First-principles data

- the reaction HCOOH* + Cl* → HCOO* + HCl* on Mo(321) precovered with 7.2 Cl per nm², 1.11 nm² cell: harmonic transition-state theory on RPBE//rev-vdW-DF2 (remark: the barrier may be too high, as the path starts above the reactants' lowest state; the layer rearranges into a higher form than its reference, and a lower one may exist) log10(k_rev/s⁻¹) at 300 °C, per site at unit coverages 2.9
- HfZrO4 (No. 7), Si replacing Hf next to a vacant O site, O site, 2 Hf + 1 Zr neighbours at a mean 2.11 Å, net moment 0 μB at charge +2 and 1 μB at charge +1: DD-r2SCAN (remark: one charge is never the lowest (negative U); such barriers missed their lab check, and real ones can be far lower) electron capture barrier from Marcus theory (initial charge state +2) 0.06 eV
- cubic Sc2O3, Zr replacing Sc, 6-coordinate Sc site, mean Sc–O bond length 2.12 Å, spin-only moments 1 μB (charge 0) and 0 μB (charge -1): DFT-r2SCAN (remark: one charge is never the lowest (negative U); such values missed their lab check) lattice relaxation energy in charge state 0, starting from the relaxed structure of charge state -1 0.93 eV, mean number of phonons emitted (Huang–Rhys factor) on relaxing in charge state 0 from the charge -1 geometry 20, ħω_eff, charge state q = 0, along the 0/-1 configuration coordinate 38 meV, ħω_eff, charge state q = -1, along the 0/-1 configuration coordinate 37 meV, luminescence band width at 0 K for capture of a hole by the defect with charge -1 0.54 eV
- amorphous Ga-Zn-O with Ga:Zn = 1:1, Zn atom (neighbours O at 1.88, 1.93, 1.99 and 2.07 Å; nearest metal Zn at 2.63 Å), defect-free, melt-quenched sample 3: r2SCAN ΔSCF (remark: not checked against measurements; a learned potential made the glass) XPS chemical shift ΔEb of the Zn 2p level relative to its mean in the defect-free film 0.02 eV
- V_N–F complex near the Al2O3/GaN(0001) interface, 0.9 Å from the Al2O3/N-face GaN(000-1) interface (interface 2), on the GaN side: DFT-HSE06 (remark: one site in one model) total spin magnetic moment (q = +1) 1 μ_B, shortest bond distance from the F atom, to a neighbouring Al, charge state +1 1.951 Å, q_IAO(F), charge state +1 -0.45 e, maximum on-site spin moment from Hirshfeld partitioning, on Ga, charge state +1 0.24 μ_B
- NH2/H-terminated Si(100)-(2×1) (one of each per dimer, all NH2 on the same side of the dimer row), surface Si atom (bonded to N and 2 Si, and to C of the adsorbate; 1.5 Å below the adsorbate-free surface's top heavy atom) beside reacted C2H4 (inserted into a surface Si-Si bond), surface concentration Γ = 0.85 nm⁻²: HSE06 ΔSCF on r2SCAN+rVV10 geometries (remark: other products may be lower) Si 2p3/2 binding energy (referenced to the vacuum level of the adsorbate-free surface, calibrated to one measured line) 104.17 eV, EB(Si 2p3/2) − EB(substrate Si 2p3/2) 0.82 eV
- V_S–2H complex near the a-HfO2/monolayer MoS2 interface, defect depth 1.5 Å from interface 1, host monolayer MoS2: r2SCAN+rVV10 (remark: one site in one model; the passivant doesn't stay bonded at the defect; its depth differs with its charge; not checked against measurements) binding energy (positive if bound) relative to 2 separate atoms of interstitial H 0.2 Å into the amorphous HfO2 (Fermi level at the VBM of monolayer MoS2) -0.36 eV, binding energy (positive if bound) relative to 2 separate atoms of interstitial H 0.2 Å into the amorphous HfO2 (Fermi level at mid-gap of monolayer MoS2) -0.36 eV
- bare (-111) surface of monoclinic ZrO2, N atom (bonded to 2 C and Si) of intact adsorbed SiH3(NiPr2), surface concentration Γ = 0.75 nm⁻²: HSE06 ΔSCF on r2SCAN+rVV10 geometries (remark: not checked against measurements) N 1s binding energy shift relative to N bonded to 2 C and Si in gas-phase SiH3(NiPr2) -0.68 eV
- amorphous In-Ga-O with In:Ga = 1:2, Ga atom (bonded to 4 O; 3.54 Å from the defect) at an O vacancy with one H 2.7 Å away (charge -1; as H on metal; the missing O was bonded to 1 In and 2 Ga; the metals nearest to the vacant site are Ga at 0.8 Å, In at 2.3 Å, Ga at 2.8 Å, Ga at 3.2 Å and Ga at 3.5 Å): LAK on r2SCAN geometries (remark: such values missed their lab check; a learned potential made the glass; metals trap two of the electrons, and in HSE06 such forms are almost never as stable as charge +1) ⁷¹Ga QCC (C_Q) 27.1 MHz
- 4H-SiC, Al replacing Si next to F replacing C, 4H polytype, charge +1, spin 1/2, on the hexagonal site of Si and the quasi-cubic site of C, about Cs symmetry, nucleus: C with 4 Si at 1.83 to 1.90 Å, 1.83 Å from the atom with the most spin, mean of 2 alike: DD-PBE0 on HSE06 geometries (remark: this charge is never the stable one) isotropic ¹³C hyperfine coupling constant 6.19 MHz, dipolar ¹³C hyperfine coupling constant T (A∥ = a_iso + 2T) 2.56 MHz, Voronoi spin population of the atom 0.028 electrons
- bixbyite In2O3 (Ia-3), Ba on In's site, S6-symmetric In site, charge -1: DFT-PBEsol (remark: rough, as an atom is too loosely held to be harmonic) on-site force constant of Ba along the softest direction 4.6 eV/Å², middle eigenvalue of the on-site force-constant matrix of Ba 13.5 eV/Å², Ba self-force constant along the stiffest principal axis 13.5 eV/Å²
- hydroxylated α-Al2O3(0001) with a bridging OH density of 15.3 nm⁻², band of the antisymmetric C-H stretch of CH3 bonded to Si (the lower in wavenumber of 2 such; 2 modes per cell) at the reacting site after the step O-H* + O-SiMe2(NMe2)* → (O)2SiMe2* + HNMe2 (earlier: SiMe2(NMe2)2 binds at O-H and loses NMe2 as HNMe2), cell covering 1.4 square nanometres: rev-vdW-DF2 (remark: the product may have lower forms) bond length averaged over the stretching bonds 1.104 Å